DFT results

r2SCAN gives AlGeLaO₅ (C2/c) an a-axis lattice constant of 6.677 Å, a unit-cell edge length b of 8.913 Å and a lattice parameter c of 6.893 Å.
r2SCAN predicts that CuPtTe₄ (P2/m) has an a-axis lattice constant of 5.314 Å, a unit-cell edge length b of 3.996 Å and a lattice parameter c of 7.110 Å.